DFT results

PBE gives monoclinic HfO2 ((001) biaxial strain, ε = +1%) a longest Hf–X distance (X = first-shell neighbor) of 2.274 Å and a strain perpendicular to the (001) plane of -0.867 %.
PBEsol gives HfTiO4 (C2/m) (+1.5% uniaxial strain along [010]) a longest Hf–X distance (X = first-shell neighbor) of 2.126 Å and a mean transverse normal strain of -0.504 %.